Computed values

MgO in Fm-3m / r²SCAN / formation enthalpy -3.00 eV/atom; vs observed: formation enthalpy -601.7 kJ/mol, or -3.118 eV/atom (NaCl type, 298 K)
Gd2C in R-3m / r2SCAN+rVV10 / formation enthalpy -0.34 eV/atom